First-principles data

[GGA-PBEsol] TaZr7C4N4 in Pm, neutral vacant carbon site (site 3 of 4), cell size N_atoms = 32: density of states within about 0.4 eV of the Fermi level = 0.305 states/eV per atom